Calculated properties

crystal, space group, case, theory, remark, ¹⁷⁷Hf isotropic hyperfine parameter a_iso [MHz], ¹⁷⁷Hf anisotropic hyperfine parameter b (A∥ = a + 2b) [MHz]
polar orthorhombic hafnium oxide, Pca2₁, "Ta_Hf–Hᵢ center, charge -3, spin 1/2, about C1 symmetry, nucleus: Hf with 8 O at 2.03 to 2.61 Å, 3.65 Å from the atom with the most spin", r²SCAN on HSE06 geometries, hardly checked against measurements for such a metal; the electron may be partly the host's own; the isotropic part lacks core polarization, 17.6, 0.42